Computed values

* H2S adsorbed on bare amorphous Al2O3, coverage 0.90 per nm², intact: r²SCAN+rVV10 (remark: one small patch, and a learned potential made the glass; at best metastable, as a reacted form is lower in r2SCAN+rVV10) net Bader charge on the adsorbate 0.01 e, vacuum level shift on adsorption -0.53 eV
* zircon-type hafnium(IV) silicate, migration of the La interstitial, path: the lowest for long-range travel along one line, charge +3: DFT-r2SCAN (remark: not checked against measurements) lowest principal value of the saddle's elastic dipole less the ground state's orientation average (positive if it expands the crystal) -26.7 eV, middle principal value of the saddle's elastic dipole less the ground state's orientation average (positive if it expands the crystal) 10.5 eV, highest principal value of the saddle's elastic dipole less the ground state's orientation average (positive if it expands the crystal) 22.1 eV
* a parallel bilayer of GaS midway between AbbA BccB and AbbA CaaC stacking, sites lettered from the bottom, anions in capitals, in an applied vertical field D/ε0, positive upward, atoms held fixed: r²SCAN+rVV10 (remark: not checked against measurements) energy relative to AbbA BccB stacking at 2 V/nm 13.08 meV per unit cell
* bare (0001) face of ruthenium, reaction Hf(NMe2)4 → C8H23HfN4* + H* (by C-H scission; Hf(NMe2)4 = tetrakis(dimethylamido)hafnium) at a full inhibitor layer of iodoethane (bound by EtI → C2H4* + I* + ½ H2; 2.5 per nm²), 1.57 nm² periodic slab model: optB88-vdW//r²SCAN+rVV10 (remark: not checked against measurements) transition-state energy (relative to the separated reactants) -0.22 eV, activation barrier (from the adsorbed state) 0.85 eV, shift of the transition-state energy by the inhibitor (inhibited less uninhibited surface, each at its best site) 2.51 eV, reaction energy (from the separated reactants to the adsorbed products) -0.43 eV
* wurtzite CoO(0001) with 5.7 bridging OH per nm² (a model of cobalt's native oxide), reaction MoCl5 → MoCl4* + Cl* at a full inhibitor layer of acetylacetone (enol) (bound by Hacac + OH* → C5H7O2* + H2O; 2.8 per nm²), less one molecule per cell,, 1.40 nm² cell: r²SCAN+rVV10 reacting Mo-O distance at the transition state 1.68 Å, reacting Cl-Co distance at the transition state 2.52 Å, reacting Mo-Cl distance at the transition state 3.07 Å
* In-Zn-O in the amorphous phase (In:Zn at. ratio 1:5), H atom (neighbours Zn at 1.63 Å (which has 3 O), Zn at 1.72 Å (3 O); nearest O at 2.42 and 2.96 Å) at an O vacancy holding one H (charge +1; as H on metal; the missing O was bonded to 4 Zn; nearest metals Zn at 1.9 Å, Zn at 2.0 Å, Zn at 2.0 Å, Zn at 2.8 Å and Zn at 3.1 Å): DFT-r2SCAN (remark: such values missed their lab check, which had only other elements; a learned potential made the glass) quadrupole coupling C_Q of ²H 0.055 MHz, field-gradient asymmetry η 0.63
* atomic H adsorbed on Mo(110) precovered with 23.2 B per nm², 1.12 nm² cell: r²SCAN+rVV10//rev-vdW-DF2 (remark: the same calculation in rev-vdW-DF2 missed its lab check on clean surfaces) formation energy (against H2(g)) -0.74 eV, change in adsorption energy from the clean surface (positive if weaker) 0.07 eV
* CuAu-ordered Ga₀.₅Al₀.₅As in P4̄m2, no. 115, bismuth dopant on an aluminum site, ordered alloy: DFT-r2SCAN Bader charge of the Bi atom (defect charge +2) 0.61 e, Bader charge of the Bi atom (defect charge +1) 0.66 e, Bader charge of the Bi atom (defect charge 0) 0.70 e
* amorphous In-Ga-Zn oxide (In:Ga:Zn = 2:1:1), O vacancy (charge +1; the missing O was bonded to 3 In and 1 Zn; nearest metals In at 1.4 Å, In at 2.5 Å, In at 2.6 Å, Zn at 2.6 Å and Zn at 3.6 Å): DFT-HSE06 (remark: not checked against measurements; a learned potential made the glass; it may ionize in a larger cell) energy relative to the mean of the two neighbouring charge states (positive if this form is never stable) 1.02 eV
* single H atom inserted into amorphous Ta50N32O18, one cell, ground-state site, nearby Ta at 1.93, 2.01 and 2.07 Å: DFT-r2SCAN (remark: a learned potential made the glass) vibrational frequency of H in the fixed host (lowest of three modes) 1015 cm⁻¹, vibrational frequency of H in the fixed host (middle of three modes) 1142 cm⁻¹, vibrational frequency of H in the fixed host (highest of three modes) 1365 cm⁻¹
* polar o-ZrO2 with 3.12% of the cations replaced by Sr and 1.56% of the O sites left vacant as compensation, single-domain (001) epitaxial film at +1% in-plane biaxial strain, single Zr31SrO63 SQS, 1 ∥ long axis, 3 ∥ polarization defined relative to the fluorite phase: DFT-r2SCAN (remark: not checked against measurements) elastic constant C44 79 GPa, elastic constant C55 66 GPa, elastic constant C66 97 GPa
* Si(100)-(2×1), with one H on each dimer atom, etch step (*Si)2(*SiH)Si(NH2) + HCl(g) → (*Si)2SiCl(NH2) + *SiH2 (HCl breaking the Si-Si dimer bond), 1.18 nm² cell: r²SCAN+rVV10 (remark: its k-points omit Γ, so the gap may be too wide) highest occupied level of the slab (before the step, relative to vacuum) -4.96 eV, lowest unoccupied level of the slab (before the step, relative to vacuum) -3.28 eV